Calculated properties

r2SCAN+D3(BJ)-ATM gives N at the O position (N_O) in antiperovskite Rb3AuO [Pm-3m] (1 out of 7) a net spin magnetization integrated over the cell of 1 μ_B and a maximum spin magnetic moment on a single atom of 1.060 μ_B.

MS1 predicts that a neutral vacant Cl site (Va_Cl) (next to 3 Cd) in a sheet of MgCd2Cl6 (27-site supercell) has a net spin magnetization integrated over the cell of 1 μ_B and a maximum spin magnetic moment on a single atom of 0.126 μ_B.

r²SCAN predicts that a neutral Ag self-interstitial (Ag_i) in trigonal AgCuF6 [P312] (24-site supercell) has a net spin magnetization integrated over the cell of 1 μ_B and a maximum spin magnetic moment on a single atom of 1.002 μ_B.

EV93 predicts that S at the N position (S_N) in tetragonal H6AsNO4 [I-42d] (1 out of 4) (remark: doubtful) has a net spin magnetization integrated over the cell of 0.003 μ_B.

HSE06 gives Ga at the Cd position (Ga_Cd) in orthorhombic Fr2CdSe2 [Ibam] (1 out of 6) (remark: doubtful) a net spin magnetization integrated over the cell of 0.500 μ_B and a maximum spin magnetic moment on a single atom of 0.141 μ_B.

GGA-PBEsol predicts that Cd at the Sc position (Cd_Sc) in rhombohedral Rb2ScAgF6 [R-3] (1 out of 4) has a net spin magnetization integrated over the cell of 0.996 μ_B and a maximum spin magnetic moment on a single atom of 0.207 μ_B.

GGA-PBEsol gives C at the N position (C_N) (site 1 of 4) in monoclinic ordered In0.25Al0.75N [P21] (1 out of 16) a net spin magnetization integrated over the cell of 1 μ_B and a maximum spin magnetic moment on a single atom of 0.379 μ_B.

GGA-PBEsol predicts that Be substituting for Te in TeO3 [R-3c] (1 in 8) has a net spin magnetization integrated over the cell of 4 μ_B and a maximum spin magnetic moment on a single atom of 0.534 μ_B.